Simulation summary

(221) twin interface in NiSi (MnP type) by PBEsol (remark: not checked against measurements; a lower structure may exist) -> interfacial energy of the grain boundary 1.133 J/m2
Σ41 (540)[001] symmetric tilt grain boundary in fcc Ag by PBEsol (remark: the same calculation in r2SCAN missed its lab check; a lower structure may exist; may depend on the cell's size) -> interfacial energy of the grain boundary 0.403 J/m2
fcc Rh Σ11[1-10](441)/(-2-25) ATGB by r²SCAN (remark: this method missed its lab check; a lower structure may exist; may depend on the cell's size) -> interfacial energy of the grain boundary 1.182 J/m2, ΔV/A 0.22 Å
(20-21) symmetric tilt grain boundary about the [1-210] axis in hcp Re by r²SCAN (remark: this method missed its lab check) -> specific grain boundary energy 0.938 J/m2, ΔV/A 0.08 Å
Σ13 (001) twist grain boundary in fcc Al by RPBE (remark: the same calculation in r2SCAN missed its lab check) -> interfacial energy of the grain boundary 0.347 J/m2
asymmetric 54.0° grain boundary (-2 -11 8)/(-4 -1 2) (Σ63) in CsCl-type RuAl by r²SCAN (remark: not checked against measurements; a lower structure may exist) -> specific grain boundary energy 1.67 J/m2
asymmetric 52.2° grain boundary (5 -11 3)/(-5 -9 7) (Σ31) in bcc W by RPBE (remark: not checked against measurements) -> specific grain boundary energy 2.38 J/m2
(21-32) twin boundary of hexagonal close-packed Hf by RPBE (remark: the same calculation in r2SCAN missed its lab check; may depend on the cell's size; the boundary is a wide layer) -> interfacial energy of the grain boundary 0.907 J/m2